First-principles data

| Crystal | Symmetry | Method | Calculated band-gap energy [eV] |
|---|---|---|---|
| Y6SbS4 | Cmcm, #63 | r2SCAN | 0.0 |